Crystal	Symmetry	System	Theory	Result
Y2LuAlO6	R-3	-	PBEsol	lowest optical phonon frequency at Γ (imaginary shown as negative) 136.6 cm-1; mean electronic dielectric constant ε∞ 4.326; long-wavelength refractive index n∞ averaged over polarisation directions 2.080; birefringence Δn (ne − no) -0.148
Ca2Fe2OS2F2	I4/mmm	-	r2SCAN	lowest optical phonon frequency at Γ (imaginary shown as negative) 18.74 cm-1
Li2MgZrSe4	P2/m	-	r2SCAN	lowest optical phonon frequency at Γ (imaginary shown as negative) 62.60 cm-1
K3F2Br	Immm	+4.5% uniaxial strain along [100], other dimensions held	r2SCAN	lowest optical phonon frequency at Γ (imaginary shown as negative) 46.59 cm-1; mean electronic dielectric constant ε∞ 2.113; long-wavelength refractive index n∞ averaged over polarisation directions 1.454
Hf4GaSi	I422	-	PBEsol	lowest optical phonon frequency at Γ (imaginary shown as negative) 82.66 cm-1
PdSiF6	R-3m	-	PBEsol	lowest optical phonon frequency at Γ (imaginary shown as negative) -191.5 cm-1
2H-WSe2	-	+1.5% shear strain between [11-20] and [0001]	HSE06+D3	lowest optical phonon frequency at Γ (imaginary shown as negative) 19.77 cm-1
Sr3Ti2ZrO9	P-3m1	+2.4% biaxial strain in the (0001) plane	PBEsol	lowest optical phonon frequency at Γ (imaginary shown as negative) -101.4 cm-1; mean electronic dielectric constant ε∞ 5.689; long-wavelength refractive index n∞ averaged over polarisation directions 2.385; birefringence Δn (ne − no) -0.036
ordered In0.5Al0.5P	P3m1	at 4 GPa	GFN1-xTB (tight binding)	lowest optical phonon frequency at Γ (imaginary shown as negative) 40.99 cm-1
Ba2InO3Br	P4/nmm	+2% biaxial strain in the (001) plane, other dimensions held	r2SCAN	lowest optical phonon frequency at Γ (imaginary shown as negative) 36.06 cm-1; mean electronic dielectric constant ε∞ 3.952; long-wavelength refractive index n∞ averaged over polarisation directions 1.988
MgSc2O4	R3m	-	PET-OMat-S (machine-learned potential)	lowest optical phonon frequency at Γ (imaginary shown as negative) 133.8 cm-1; isotropic average of the lattice thermal conductivity tensor at room temperature 14.42 W/(m·K); phonon thermal conductivity κph in the plane normal to c at room temperature 15.12 W/(m·K); lattice thermal conductivity in the c direction at room temperature 13.04 W/(m·K); average lattice thermal conductivity of the isotopically pure crystal at room temperature 14.49 W/(m·K)
Pb2CdSnS4	Pmm2	-	PET-MAD-S 1.6 (machine-learned potential)	lowest optical phonon frequency at Γ (imaginary shown as negative) -100.4 cm-1
MgHfIrAl	F-43m	-	PET-OMAD-S (machine-learned potential)	lowest optical phonon frequency at Γ (imaginary shown as negative) 128.0 cm-1
CaZnGa6	P4/mmm	-	HSE06	lowest optical phonon frequency at Γ (imaginary shown as negative) -55.08 cm-1
BaLuO6Br	P312	on the lattice of BaLuO6I	r2SCAN	lowest optical phonon frequency at Γ (imaginary shown as negative) 72.26 cm-1; mean electronic dielectric constant ε∞ 3.551; long-wavelength refractive index n∞ averaged over polarisation directions 1.885
TiCu2Ir	Fm-3m	-	PET-OMat-S (machine-learned potential)	lowest optical phonon frequency at Γ (imaginary shown as negative) 123.7 cm-1
RbP3	I4/mcm	-	r2SCAN	lowest optical phonon frequency at Γ (imaginary shown as negative) 20.87 cm-1; mean electronic dielectric constant ε∞ 4.536; long-wavelength refractive index n∞ averaged over polarisation directions 2.130
In2TeSe	P-6m2	-	PET-OMAD-S+D3(BJ) (machine-learned potential)	lowest optical phonon frequency at Γ (imaginary shown as negative) 23.95 cm-1
ordered KSe0.5S0.5	P6_3mc	+4.5% biaxial strain in the (0001) plane	r2SCAN	lowest optical phonon frequency at Γ (imaginary shown as negative) 39.46 cm-1; mean electronic dielectric constant ε∞ 3.341; long-wavelength refractive index n∞ averaged over polarisation directions 1.828
TiIrRhIn	I-4m2	+1% biaxial strain in the (001) plane	r2SCAN	lowest optical phonon frequency at Γ (imaginary shown as negative) 135.3 cm-1
ordered Hg0.5Cd0.5Se0.75Te0.25	Pm	-1.5% biaxial strain in the (100) plane	r2SCAN	lowest optical phonon frequency at Γ (imaginary shown as negative) 16.93 cm-1
XeF2	I4/mmm	-	HSE06+D3	lowest optical phonon frequency at Γ (imaginary shown as negative) 100.9 cm-1
TaNi2Si2	I4/mmm	-	HSEsol	lowest optical phonon frequency at Γ (imaginary shown as negative) 141.1 cm-1
BeZn3O4	I-42m	at 5 GPa	HSE06	lowest optical phonon frequency at Γ (imaginary shown as negative) 150.5 cm-1